[DD-PBE0 on HSE06 geometries] MgO in Fm-3m, Na on Mg's site next to Na on Mg's site, charge -1, spin 1/2, about C2v symmetry, nucleus: Na with 6 O at 2.21 to 2.30 Å, part of the defect, 2.3 Å from the atom with the most spin, mean of 2 alike (remark: HSE06, which gave the structure, may spread the hole too far): ²³Na nuclear quadrupole coupling constant = 3.89 MHz, local spin population from Voronoi analysis = 0.005 electrons